Simulation summary

compound, system, theory, remark, 1σ site-to-site variation in initial-state ΔBE(Al 2p) [eV]
Al2O3 on In0.5Ga0.5As(001) with As termination, mean line of the regular Al atoms inside the amorphous Al2O3 in a stack, PBEsol on HSE06 geometries, one small model of the interface; the alloy is an ordered stand-in; the frozen core made Al's shifts 12% off in test molecules, 0.36